{"compound": "Ti5Ga4", "space_group": "P63/mcm", "system": "under uniaxial strain of +2% in the [0001] direction", "method": "optB88-vdW", "mean density of states in a window of roughly ±0.4 eV centred on EF [states/eV per atom]": 1.109}